Calculated properties

[r²SCAN+rVV10] amorphous SiO2 with a surface concentration of 1.4 free –OH sites/nm², etch step (*O)2SiF2 + HF(g) + NH3(g) → (*O)SiF3 + *OH + NH3(g) (HF breaking the Si-O back bond, with NH3 as the proton's relay; once the site has reacted with 1 HF), attack on the 1.60 Å bond of the Si with pre-reaction bonds to F (1.58, 1.58 Å) and O (1.59, 1.60 Å), in a cell of 1.45 nm² (remark: one patch of a glass that a learned potential made; one site of one small amorphous model; the surface is metastable, as it has a lower form): E_HOMO (slab, before reaction, vs. vacuum) = -8.13 eV, slab LUMO energy vs. vacuum before the reaction step = -2.26 eV, E_HOMO of the reacted slab (E_vac = 0, any gas product removed) = -8.14 eV, lowest unoccupied eigenvalue of the reacted slab, referenced to the vacuum level, with no gas-phase products present = -2.18 eV